Ca₁₅Mg₆Sb₄As₂S₁₂ (C2/m) by r2SCAN+rVV10 -> magnetic moment per atom 0.00 Bohr magnetons per atom
La₂NiSi (Pmc2₁) by r2SCAN -> magnetic moment per atom 0.00 Bohr magnetons per atom
ScIr₃B (Pm3̄m) by PBEsol -> magnetic moment per atom 0.00 Bohr magnetons per atom
Ni₄ZnGe₃ (R3) by r2SCAN -> magnetic moment per atom 0.00 Bohr magnetons per atom
RbGdO₂ (R3̄m) by r2SCAN -> magnetic moment per atom 0.00 Bohr magnetons per atom
VPt₈ (I4/mmm) by r2SCAN (remark: the magnetic order is undecided) -> magnetic moment per atom 0.02 Bohr magnetons per atom
Ba₃BiO₅ (P4/m) by r2SCAN+rVV10 -> magnetic moment per atom 0.00 Bohr magnetons per atom
Ag₂SnTe₂Se (Cmc2₁) by r2SCAN+rVV10 -> magnetic moment per atom 0.00 Bohr magnetons per atom
Hf₁₂Si₁₃ (Pmmn) by r2SCAN -> magnetic moment per atom 0.00 Bohr magnetons per atom
K₂B₃C₃ (P321) by r2SCAN+rVV10 -> magnetic moment per atom 0.00 Bohr magnetons per atom
TaSe₃ (P2₁/m) by r2SCAN+rVV10 -> magnetic moment per atom 0.00 Bohr magnetons per atom
W₃Te₄ (R3̄) by r2SCAN+rVV10 -> magnetic moment per atom 0.00 Bohr magnetons per atom
Lu5Si5O17 (P1) by r2SCAN -> magnetic moment per atom 0.00 Bohr magnetons per atom
Ir₃Si (I4/mcm) by r2SCAN -> magnetic moment per atom 0.00 Bohr magnetons per atom
BaSrZrNbO₆ (P3) by r2SCAN -> magnetic moment per atom 0.00 Bohr magnetons per atom
Ir₈ZnAl₇ (Pm3̄m) by r2SCAN -> magnetic moment per atom 0.00 Bohr magnetons per atom
IrN₃F₃ (P2₁2₁2₁) by r2SCAN+rVV10 -> magnetic moment per atom 0.00 Bohr magnetons per atom
TiCuGaGe (Pmmm) by r2SCAN -> magnetic moment per atom 0.00 Bohr magnetons per atom
Bi₂Mo₃O₁₂ (Pbcn) by r2SCAN -> magnetic moment per atom 0.00 Bohr magnetons per atom
RbCaAu2As2 (P-3m1) by r2SCAN -> magnetic moment per atom 0.00 Bohr magnetons per atom
SrGe₂ (I4₁/amd) by r2SCAN -> magnetic moment per atom 0.00 Bohr magnetons per atom
BeWO4 (Pm-3n) by r2SCAN -> magnetic moment per atom 0.00 Bohr magnetons per atom
YMn₄Al₈ (I4/mmm) by r2SCAN -> magnetic moment per atom 0.00 Bohr magnetons per atom
Sr₂YAlO₅ (Imma) by r2SCAN -> magnetic moment per atom 0.00 Bohr magnetons per atom